* NaPO3 (space group R-3c, rhombohedral), (0001) plane strained biaxially by -1.5%: r²SCAN computed band gap 4.24 eV
* W2SSe3 (space group P3m1, trigonal), +0.75% uniaxial deformation along [1-100]: r²SCAN+rVV10 computed band gap 1.01 eV
* Ta2O5 (space group Pmm2, orthorhombic): HSE06 computed band gap 3.47 eV; vs lab value: Ta2O5 (phase not stated): band gap 3.9 eV
* NbMoS2Se2 (space group P3m1, trigonal): GFN1-xTB (tight binding) computed band gap 0.00 eV
* Pb2SeSO6 (space group Pm), -2% biaxial strain in the (010) plane: HSE06@PBE computed band gap 4.12 eV
* CsCl-type AuCs, -2% uniaxial deformation along [110]: B3LYP computed band gap 1.92 eV; vs lab value: unstrained AuCs (Pm-3m): optical gap 2.5 eV (strong excitonic absorption threshold, weaker absorption at lower energies, optical absorption)
* Hf2Si3C5 (space group R3m, rhombohedral): r²SCAN computed band gap 0.00 eV
* In3Cu5O4 (space group P2): vdW-DF-cx computed band gap 0.00 eV
* MgSrF4 (space group Cmc2_1, orthorhombic), (001) plane strained biaxially by +2%: PBE computed band gap 6.56 eV
* ScLiBa2O4 (space group P4/mmm, tetragonal), (001) plane strained biaxially by -0.5%: HSE06 computed band gap 3.13 eV
* SnCdO2 (space group P4mm, tetragonal): HSE06@PBE computed band gap 1.12 eV
* ZrHf4O10 (space group C2/m, monoclinic), at p = 5 GPa: PBEsol computed band gap 3.65 eV